Relaxed structures from a DFT study of one impact of a neutral 25 eV Ar atom on bare TiN(100); incident along the normal, aimed at a point 0.1 Å from the middle of the widest gap between the top atoms, on a line that passes 1.40 Å from N at the top and 1.58 Å from N at the top

They can include metastable forms, forms that only their symmetry keeps from distorting, and reference structures, such as a clean host or a free molecule. Many lattices were held, and may come from another functional. Learned potentials proposed many of the starting structures, and made any amorphous part.

A slab (100 N and 100 Ti atoms), relaxed in PBEsol with the first 40 atoms held:
200
Lattice="12.673 4.2243 0 -4.2243 12.673 0 0 0 22.5" pbc="T T F"
N 0 0 2
Ti 0 2.112 2
N 2.112 2.112 2
Ti 4.224 2.112 2
N 6.337 2.112 2
N 0 4.224 2
Ti 2.112 4.224 2
N 4.224 4.224 2
Ti 6.337 4.224 2
N 8.449 4.224 2
Ti 10.561 4.224 2
N -2.112 6.337 2
Ti 0 6.336 2
N 2.112 6.337 2
Ti 4.224 6.336 2
N 6.337 6.337 2
Ti 8.449 6.336 2
N 10.561 6.337 2
Ti -2.112 8.449 2
N 0 8.449 2
Ti 2.112 8.449 2
N 4.224 8.449 2
Ti 6.337 8.449 2
N 8.449 8.449 2
Ti 10.561 8.449 2
N -2.112 10.561 2
Ti 0 10.561 2
N 2.112 10.561 2
Ti 4.224 10.561 2
N 6.336 10.561 2
Ti 8.449 10.561 2
Ti -2.112 12.673 2
N 0 12.673 2
Ti 2.112 12.673 2
N 4.224 12.673 2
Ti 6.336 12.673 2
N 8.449 12.673 2
Ti 4.224 14.785 2
N 6.336 14.785 2
Ti 8.449 14.785 2
N 0 2.112 4.013
N 4.224 2.112 4.013
N 2.112 4.224 4.013
N 6.337 4.224 4.013
N 10.561 4.224 4.013
N 0 6.336 4.013
N 4.224 6.336 4.013
N 8.449 6.336 4.013
N -2.112 8.449 4.013
N 2.112 8.449 4.013
N 6.337 8.449 4.013
N 10.561 8.449 4.013
N 0 10.561 4.013
N 4.224 10.561 4.013
N 8.449 10.561 4.013
N -2.112 12.673 4.013
N 2.112 12.673 4.013
N 6.337 12.673 4.013
N 4.224 14.785 4.013
N 8.449 14.785 4.013
Ti 0 0 4.06
Ti 2.112 2.112 4.06
Ti 6.337 2.112 4.06
Ti 0 4.224 4.06
Ti 4.225 4.224 4.06
Ti 8.449 4.224 4.06
Ti -2.112 6.336 4.06
Ti 2.112 6.336 4.06
Ti 6.337 6.336 4.06
Ti 10.561 6.336 4.06
Ti 0 8.449 4.06
Ti 4.225 8.449 4.06
Ti 8.449 8.449 4.06
Ti -2.112 10.561 4.06
Ti 2.112 10.561 4.06
Ti 6.337 10.561 4.06
Ti 0 12.673 4.06
Ti 4.224 12.673 4.06
Ti 8.449 12.673 4.06
Ti 6.337 14.785 4.06
N 0 0 6.137
Ti 0 2.112 6.15
N 2.113 2.112 6.137
Ti 4.225 2.112 6.15
N 6.337 2.112 6.137
N 0 4.224 6.137
Ti 2.113 4.224 6.15
N 4.225 4.224 6.137
Ti 6.337 4.224 6.15
N 8.449 4.224 6.137
Ti 10.561 4.224 6.15
N -2.112 6.336 6.137
Ti 0 6.336 6.15
N 2.113 6.336 6.137
Ti 4.225 6.336 6.15
N 6.337 6.336 6.137
Ti 8.449 6.336 6.15
N 10.561 6.336 6.137
Ti -2.112 8.449 6.15
N 0 8.449 6.137
Ti 2.113 8.449 6.15
N 4.225 8.449 6.137
Ti 6.337 8.449 6.15
N 8.449 8.449 6.137
Ti 10.561 8.449 6.15
N -2.112 10.561 6.137
Ti 0 10.561 6.15
N 2.113 10.561 6.137
Ti 4.225 10.561 6.15
N 6.337 10.561 6.137
Ti 8.449 10.561 6.15
Ti -2.112 12.673 6.15
N 0 12.673 6.137
Ti 2.113 12.673 6.15
N 4.225 12.673 6.137
Ti 6.337 12.673 6.15
N 8.449 12.673 6.137
Ti 4.225 14.785 6.15
N 6.337 14.785 6.137
Ti 8.449 14.785 6.15
Ti 0 0 8.227
N 0 2.112 8.239
Ti 2.112 2.112 8.227
N 4.225 2.112 8.239
Ti 6.337 2.112 8.227
Ti 0 4.224 8.227
N 2.113 4.224 8.239
Ti 4.225 4.224 8.227
N 6.337 4.224 8.239
Ti 8.449 4.224 8.227
N 10.561 4.224 8.239
Ti -2.112 6.336 8.227
N 0 6.336 8.239
Ti 2.112 6.336 8.227
N 4.225 6.336 8.239
Ti 6.337 6.336 8.227
N 8.449 6.336 8.239
Ti 10.561 6.336 8.227
N -2.112 8.449 8.239
Ti 0 8.449 8.227
N 2.113 8.449 8.239
Ti 4.225 8.449 8.227
N 6.337 8.449 8.239
Ti 8.449 8.449 8.227
N 10.561 8.449 8.239
Ti -2.112 10.561 8.227
N 0 10.561 8.239
Ti 2.112 10.561 8.227
N 4.225 10.561 8.239
Ti 6.337 10.561 8.227
N 8.449 10.561 8.239
N -2.112 12.673 8.239
Ti 0 12.673 8.227
N 2.113 12.673 8.239
Ti 4.225 12.673 8.227
N 6.337 12.673 8.239
Ti 8.449 12.673 8.227
N 4.225 14.785 8.239
Ti 6.337 14.785 8.227
N 8.449 14.785 8.239
Ti 0 2.112 10.215
Ti 4.224 2.112 10.215
Ti 2.112 4.224 10.215
Ti 6.337 4.224 10.215
Ti 10.561 4.224 10.215
Ti 0 6.336 10.215
Ti 4.224 6.336 10.215
Ti 8.449 6.336 10.215
Ti -2.112 8.448 10.215
Ti 2.112 8.449 10.215
Ti 6.337 8.449 10.215
Ti 10.561 8.449 10.215
Ti 0 10.561 10.215
Ti 4.224 10.561 10.215
Ti 8.449 10.561 10.215
Ti -2.112 12.673 10.215
Ti 2.112 12.673 10.215
Ti 6.337 12.673 10.215
Ti 4.224 14.785 10.215
Ti 8.449 14.785 10.215
N 0 0 10.394
N 2.112 2.112 10.394
N 6.337 2.112 10.394
N 0 4.224 10.394
N 4.224 4.224 10.394
N 8.449 4.224 10.394
N -2.112 6.336 10.394
N 2.112 6.336 10.394
N 6.337 6.336 10.394
N 10.561 6.336 10.394
N 0 8.449 10.394
N 4.224 8.449 10.394
N 8.449 8.449 10.394
N -2.112 10.561 10.394
N 2.112 10.561 10.394
N 6.337 10.561 10.394
N 0 12.673 10.394
N 4.224 12.673 10.394
N 8.449 12.673 10.394
N 6.337 14.785 10.394

A slab (100 N and 100 Ti atoms), relaxed in RPBE with the first 40 atoms held:
200
Lattice="12.673 4.2243 0 -4.2243 12.673 0 0 0 22.5" pbc="T T F"
N 0 0 2
Ti 0 2.112 2
N 2.112 2.112 2
Ti 4.224 2.112 2
N 6.337 2.112 2
N 0 4.224 2
Ti 2.112 4.224 2
N 4.224 4.224 2
Ti 6.337 4.224 2
N 8.449 4.224 2
Ti 10.561 4.224 2
N -2.112 6.337 2
Ti 0 6.336 2
N 2.112 6.337 2
Ti 4.224 6.336 2
N 6.337 6.337 2
Ti 8.449 6.336 2
N 10.561 6.337 2
Ti -2.112 8.449 2
N 0 8.449 2
Ti 2.112 8.449 2
N 4.224 8.449 2
Ti 6.337 8.449 2
N 8.449 8.449 2
Ti 10.561 8.449 2
N -2.112 10.561 2
Ti 0 10.561 2
N 2.112 10.561 2
Ti 4.224 10.561 2
N 6.336 10.561 2
Ti 8.449 10.561 2
Ti -2.112 12.673 2
N 0 12.673 2
Ti 2.112 12.673 2
N 4.224 12.673 2
Ti 6.336 12.673 2
N 8.449 12.673 2
Ti 4.224 14.785 2
N 6.336 14.785 2
Ti 8.449 14.785 2
Ti 0 0 4.107
N 0 2.112 4.061
Ti 2.112 2.112 4.107
N 4.224 2.112 4.061
Ti 6.337 2.112 4.107
Ti 0 4.224 4.107
N 2.112 4.224 4.061
Ti 4.224 4.224 4.107
N 6.337 4.224 4.061
Ti 8.449 4.224 4.107
N 10.561 4.224 4.061
Ti -2.112 6.336 4.107
N 0 6.336 4.061
Ti 2.112 6.336 4.107
N 4.224 6.336 4.061
Ti 6.337 6.336 4.107
N 8.449 6.336 4.061
Ti 10.561 6.336 4.107
N -2.112 8.449 4.061
Ti 0 8.449 4.107
N 2.112 8.449 4.061
Ti 4.224 8.449 4.107
N 6.337 8.449 4.061
Ti 8.449 8.449 4.107
N 10.561 8.449 4.061
Ti -2.112 10.561 4.107
N 0 10.561 4.061
Ti 2.112 10.561 4.107
N 4.224 10.561 4.061
Ti 6.337 10.561 4.107
N 8.449 10.561 4.061
N -2.112 12.673 4.061
Ti 0 12.673 4.107
N 2.112 12.673 4.061
Ti 4.225 12.673 4.107
N 6.337 12.673 4.061
Ti 8.449 12.673 4.107
N 4.225 14.785 4.061
Ti 6.337 14.785 4.107
N 8.449 14.785 4.061
N 0 0 6.234
N 2.113 2.112 6.234
N 6.337 2.112 6.234
N 0 4.224 6.234
N 4.225 4.224 6.234
N 8.449 4.224 6.234
N -2.112 6.336 6.234
N 2.113 6.336 6.234
N 6.337 6.336 6.234
N 10.561 6.336 6.234
N 0 8.449 6.234
N 4.225 8.449 6.234
N 8.449 8.449 6.234
N -2.112 10.561 6.234
N 2.113 10.561 6.234
N 6.337 10.561 6.234
N 0 12.673 6.234
N 4.225 12.673 6.234
N 8.449 12.673 6.234
N 6.337 14.785 6.234
Ti 0 2.112 6.258
Ti 4.225 2.112 6.258
Ti 2.112 4.224 6.258
Ti 6.337 4.224 6.258
Ti 10.561 4.224 6.258
Ti 0 6.336 6.258
Ti 4.225 6.336 6.258
Ti 8.449 6.336 6.258
Ti -2.112 8.449 6.258
Ti 2.112 8.449 6.258
Ti 6.337 8.449 6.258
Ti 10.561 8.449 6.258
Ti 0 10.561 6.258
Ti 4.225 10.561 6.258
Ti 8.449 10.561 6.258
Ti -2.112 12.673 6.258
Ti 2.112 12.673 6.258
Ti 6.337 12.673 6.258
Ti 4.225 14.785 6.258
Ti 8.449 14.785 6.258
Ti 0 0 8.374
N 0 2.112 8.386
Ti 2.112 2.112 8.374
N 4.225 2.112 8.386
Ti 6.337 2.112 8.374
Ti 0 4.224 8.374
N 2.112 4.224 8.386
Ti 4.225 4.224 8.374
N 6.337 4.224 8.386
Ti 8.449 4.224 8.374
N 10.561 4.224 8.386
Ti -2.112 6.336 8.374
N 0 6.336 8.386
Ti 2.112 6.336 8.374
N 4.225 6.336 8.386
Ti 6.337 6.336 8.374
N 8.449 6.336 8.386
Ti 10.561 6.336 8.374
N -2.112 8.449 8.386
Ti 0 8.449 8.374
N 2.112 8.449 8.386
Ti 4.225 8.449 8.374
N 6.337 8.449 8.386
Ti 8.449 8.449 8.374
N 10.561 8.449 8.386
Ti -2.112 10.561 8.374
N 0 10.561 8.386
Ti 2.112 10.561 8.374
N 4.225 10.561 8.386
Ti 6.337 10.561 8.374
N 8.449 10.561 8.386
N -2.112 12.673 8.386
Ti 0 12.673 8.374
N 2.112 12.673 8.386
Ti 4.225 12.673 8.374
N 6.337 12.673 8.386
Ti 8.449 12.673 8.374
N 4.225 14.785 8.386
Ti 6.337 14.785 8.374
N 8.449 14.785 8.386
Ti 0 2.112 10.402
Ti 4.224 2.112 10.402
Ti 2.112 4.224 10.402
Ti 6.337 4.224 10.402
Ti 10.561 4.224 10.402
Ti 0 6.336 10.402
Ti 4.224 6.336 10.402
Ti 8.449 6.336 10.402
Ti -2.112 8.449 10.402
Ti 2.112 8.449 10.402
Ti 6.337 8.449 10.402
Ti 10.561 8.449 10.402
Ti 0 10.561 10.402
Ti 4.224 10.561 10.402
Ti 8.449 10.561 10.402
Ti -2.112 12.673 10.402
Ti 2.112 12.673 10.402
Ti 6.337 12.673 10.402
Ti 4.224 14.785 10.402
Ti 8.449 14.785 10.402
N 0 0 10.605
N 2.112 2.112 10.605
N 6.337 2.112 10.605
N 0 4.224 10.605
N 4.224 4.224 10.605
N 8.449 4.224 10.605
N -2.112 6.336 10.605
N 2.112 6.336 10.605
N 6.337 6.336 10.605
N 10.561 6.336 10.605
N 0 8.449 10.605
N 4.224 8.449 10.605
N 8.449 8.449 10.605
N -2.112 10.561 10.605
N 2.112 10.561 10.605
N 6.337 10.561 10.605
N 0 12.673 10.605
N 4.225 12.673 10.605
N 8.449 12.673 10.605
N 6.337 14.785 10.605
